Simulation summary

SiC (carborundum) [F-43m], perfect a/2⟨110⟩ edge dislocation with a ⟨110⟩ line on {001}, Burgers vector 1/2⟨110⟩, line along ⟨110⟩, glide plane (001), core structure: 5/7 ring, dipole array with cores 15 Å apart by HSE06 on r²SCAN geometries (remark: not checked against measurements; the crystal between the cell's cores is strongly sheared) → line energy (core and elastic parts, mean of the C and Si cores) 2.494 eV/Å